Calculated properties

Task: estimate the DFT (r2SCAN) result for La3Os2O10 (C2/m).
Answer: density 8.04 g/cc, energy relative to competing phases -32 meV atom⁻¹ and cohesive energy of the solid 6.30 eV atom⁻¹

Task: estimate the DFT (r2SCAN) result for Cu<sub>4</sub>Si<sub>2</sub>Zr (P4<sub>2</sub>/mnm, #136).
Answer: density 7.11 g/cc, energy relative to competing phases -23 meV atom⁻¹, cohesive energy of the solid 4.76 eV atom⁻¹ and DOS at the Fermi level 0.33 per eV per atom

Task: estimate the DFT (r2SCAN) result for CoSn2 (I4/mcm).
Answer: density 9.04 g/cc, cohesive energy of the solid 3.64 eV atom⁻¹ and DOS at the Fermi level 0.295 per eV per atom

Task: estimate the DFT (r2SCAN) result for La<sub>4</sub>O<sub>2</sub>Si (R-3m, #166).
Answer: density 6.04 g/cc, energy relative to competing phases 240 meV atom⁻¹, cohesive energy of the solid 5.50 eV atom⁻¹ and DOS at the Fermi level 0.43 per eV per atom

Q: What does r2SCAN+rVV10 give for NaO<sub>8</sub>S<sub>2</sub>Sc (C2/m, #12)?
A: The density is 2.84 g/cc, the energy relative to competing phases is -7 meV atom⁻¹ and the cohesive energy of the solid is 5.07 eV atom⁻¹.

Q: What does DFT (r2SCAN) give for BNaO<sub>2</sub> (R-3c, #167)?
A: The density is 2.54 g/cc, the energy relative to competing phases is -27 meV atom⁻¹ and the cohesive energy of the solid is 5.67 eV atom⁻¹.
Experimentally, BNaO2 (R-3c) has a density of 2.46 g/cm³ (298 K).

Q: What does r2SCAN+rVV10 give for Al<sub>2</sub>SnTe (I-42d, #122)?
A: The density is 4.15 g/cc, the energy relative to competing phases is 84 meV atom⁻¹ and the cohesive energy of the solid is 3.49 eV atom⁻¹.

Task: estimate the DFT (r2SCAN) result for Sr2Pd3Sb2As (Immm).
Answer: density 7.13 g/cc, energy relative to competing phases 1 meV atom⁻¹, cohesive energy of the solid 3.90 eV atom⁻¹ and DOS at the Fermi level 0.29 per eV per atom